Computed values

The (001) face of CaBi$_6$O$_4$(PO$_4$)$_4$ (P$\bar{1}$, triclinic) (against: InP) was studied in HSE06, as a correction to r2SCAN (remark: about 1.2 eV more on a face of like energy), where its HSE06-calculated ionization energy (IE) equals 6.58 eV and its electron affinity χ calculated with HSE06 equals 1.64 eV. Within DFT-r2SCAN, SrPtO$_3$ (Pnma, orthorhombic) is found to have a modulus of elasticity in shear of 41 GPa and an E of 106 GPa. Within DFT-r2SCAN, the (11-21) surface of Nb12SnSi5C6 (P-62m) is found to have a surface energy σ of 2.11 J/m². The (001) surface of Ta4S (P4/nmm) was studied in r2SCAN+rVV10, where its surface energy σ equals 0.34 J/m². Within DFT-r2SCAN, the (10$\bar{1}$1) face of Pt$_3$Sn (P6$_3$/mmc, hexagonal) is found to have a surface energy σ of 1.42 J/m². Ba$_5$Sn$_3$ (P6$_3$/mcm, hexagonal) was studied in r2SCAN+rVV10 (remark: the magnetic order is undecided), where its net magnetization equals 0.08 μB/atom. Within r2SCAN+rVV10, Ga3AlO6 (Pna21) is found to have a bulk elastic modulus of 212 GPa. Within DFT-PBEsol, CsY3Ge5 (Cmcm) is found to have a bulk elastic modulus of 44 GPa. Cs$_2$Mg$_2$S$_3$ (C2/m, monoclinic) was studied in r2SCAN+rVV10, where its Wulff-averaged surface energy equals 0.38 J/m², its Wulff area fraction of the main facet family equals 35 %, its particle flatness (Wulff model) equals 1.59, its Wulff shape elongation equals 1.42, its sphericity of the equilibrium crystal shape equals 0.85 and its formation energy ΔE$_f$ for a 5 nm crystallite equals -1.489 eV/atom. Within DFT-r2SCAN, Tl$_4$Al$_6$SiS$_{13}$ (I$\bar{4}$c2, tetragonal) is found to have a crystal density of 3.65 g/cm³ and an E$_{coh}$ of 4.12 eV/atom. Within r2SCAN+rVV10, EuBr$_2$ (Pa$\bar{3}$, cubic) is found to have a crystal density of 5.11 g/cm³, a formation energy ΔE$_{cp}$ relative to the most competing phases of 57 meV/atom and an E$_{coh}$ of 4.05 eV/atom. Experimentally, EuBr2 (P4/n) has a density of 5.44 g/cm³. Within DFT-r2SCAN, Mg$_2$VO$_3$ (Immm, orthorhombic) is found to have a net magnetization of 0.00 μB/atom. La2Ir (Fm-3m) was studied in DFT-r2SCAN, where its mean atomic volume equals 29.6 Å³ per atom. Within r2SCAN0, Ca$_{15}$CuO$_{16}$ (I$\bar{4}$m2, tetragonal) is found to have a theoretical energy band gap of 3.74 eV. Y2Si3O3N4 (P-421m) was studied in DFT-PBEsol, where its mean atomic volume equals 11.7 Å³ per atom. Within DFT-r2SCAN, Mg3In28CrN32 (P1) is found to have a modulus of elasticity in shear of 55 GPa and an E of 145 GPa.